Formula  Space group  Method  Remark  Result
ordered CuGa0.5Al0.5Te2  I-42m, no. 121  r²SCAN + spin-orbit coupling  The undoped crystal's own electrons and holes change the coefficient by 10 μV/K or more up to 10¹⁸ per cm³ at 600 K and up to 10¹⁹ at 900 K, and the second set's often at heavier doping and lower temperature too. Those values, of which some even have their sign reversed, hang on the gap, and on giving electrons and holes the same relaxation time. r2SCAN usually makes a gap too narrow. HSE06 gives these bands a gap of 0.88 eV  conductivity-to-relaxation-time ratio (undoped, a direction, 300 K) 0.00084 ×10¹⁸ per Ω m s; conductivity-to-relaxation-time ratio (undoped, a direction, 600 K) 0.11 ×10¹⁸ per Ω m s; conductivity-to-relaxation-time ratio (undoped, a direction, 900 K) 0.71 ×10¹⁸ per Ω m s; undoped conductivity σ along lattice vector c divided by scattering time τ at 300 K 0.00066 ×10¹⁸ per Ω m s; undoped conductivity σ along lattice vector c divided by scattering time τ at 600 K 0.082 ×10¹⁸ per Ω m s; undoped conductivity σ along lattice vector c divided by scattering time τ at 900 K 0.53 ×10¹⁸ per Ω m s
Pb3O4  Pbam, no. 55  HSE06 + spin-orbit coupling  -  conductivity-to-relaxation-time ratio (undoped, a direction, 900 K) 6e-05 ×10¹⁸ per Ω m s; σb/τ (undoped, 900 K) 4.8e-05 ×10¹⁸ per Ω m s; undoped conductivity σ along lattice vector c divided by scattering time τ at 900 K 6.2e-05 ×10¹⁸ per Ω m s
YCuMgTe3  P21/m, no. 11  HSE06 + spin-orbit coupling  -  undoped electrical conductivity over relaxation time along the best-conducting direction at 600 K 0.0015 ×10¹⁸ per Ω m s; undoped electrical conductivity over relaxation time along the best-conducting direction at 900 K 0.047 ×10¹⁸ per Ω m s; undoped electrical conductivity over relaxation time along the second principal axis at 600 K 0.00075 ×10¹⁸ per Ω m s; undoped electrical conductivity over relaxation time along the second principal axis at 900 K 0.022 ×10¹⁸ per Ω m s; lowest principal conductivity over scattering time at 600 K without doping 0.00020 ×10¹⁸ per Ω m s; lowest principal conductivity over scattering time at 900 K without doping 0.0058 ×10¹⁸ per Ω m s
ZrRh3B  Pm-3m  r²SCAN + spin-orbit coupling  The undoped crystal's own electrons and holes change the coefficient by 10 μV/K or more up to 10²⁰ per cm³ at 300 K, up to 10²⁰ at 600 K and up to 10²¹ at 900 K, and the second set's often at heavier doping and lower temperature too. Those values, of which some even have their sign reversed, hang on the overlap, and on giving electrons and holes the same relaxation time. r2SCAN can close a real gap. HSE06 gives these bands no gap  ratio of electrical conductivity to relaxation time at 300 K without doping 18 ×10¹⁸ per Ω m s; ratio of electrical conductivity to relaxation time at 600 K without doping 19 ×10¹⁸ per Ω m s; ratio of electrical conductivity to relaxation time at 900 K without doping 23 ×10¹⁸ per Ω m s
Ag2HgSnSeS3  Cm, no. 8  r²SCAN + spin-orbit coupling  The undoped crystal's own electrons and holes change the coefficient by 10 μV/K or more up to 10¹⁸ per cm³ at 300 K, up to 10¹⁹ at 600 K and up to 10²⁰ at 900 K, and the second set's often at heavier doping and lower temperature too. Those values, of which some even have their sign reversed, hang on the gap, and on giving electrons and holes the same relaxation time. r2SCAN usually makes a gap too narrow. HSE06 gives these bands a gap of 0.83 eV  undoped electrical conductivity over relaxation time along the best-conducting direction at 300 K 0.027 ×10¹⁸ per Ω m s; undoped electrical conductivity over relaxation time along the best-conducting direction at 600 K 0.54 ×10¹⁸ per Ω m s; undoped electrical conductivity over relaxation time along the best-conducting direction at 900 K 1.7 ×10¹⁸ per Ω m s; undoped electrical conductivity over relaxation time along the second principal axis at 300 K 0.021 ×10¹⁸ per Ω m s; undoped electrical conductivity over relaxation time along the second principal axis at 600 K 0.45 ×10¹⁸ per Ω m s; undoped electrical conductivity over relaxation time along the second principal axis at 900 K 1.5 ×10¹⁸ per Ω m s
CuNbF6  Fm-3m, no. 225  HSE06 + spin-orbit coupling  The electrons are so heavy that they may hop rather than move in bands, which the calculation assumes  ratio of electrical conductivity to relaxation time at 900 K without doping 0.00020 ×10¹⁸ per Ω m s
TiGeTe6  C2/m, no. 12  r²SCAN + spin-orbit coupling  The undoped crystal's own electrons and holes change the coefficient by 10 μV/K or more up to 10¹⁹ per cm³ at 600 K and up to 10²⁰ at 900 K, and the second set's often at heavier doping and lower temperature too. Those values, of which some even have their sign reversed, hang on the gap, and on giving electrons and holes the same relaxation time. r2SCAN usually makes a gap too narrow. HSE06 gives these bands a gap of 0.48 eV  lowest principal conductivity over scattering time at 300 K without doping 0.0011 ×10¹⁸ per Ω m s; lowest principal conductivity over scattering time at 600 K without doping 0.080 ×10¹⁸ per Ω m s; lowest principal conductivity over scattering time at 900 K without doping 0.41 ×10¹⁸ per Ω m s
OsGe2  C2/m, no. 12  HSE06 + spin-orbit coupling  -  ratio of electrical conductivity to relaxation time at 300 K without doping 0.059 ×10¹⁸ per Ω m s; ratio of electrical conductivity to relaxation time at 600 K without doping 1.2 ×10¹⁸ per Ω m s; ratio of electrical conductivity to relaxation time at 900 K without doping 4.3 ×10¹⁸ per Ω m s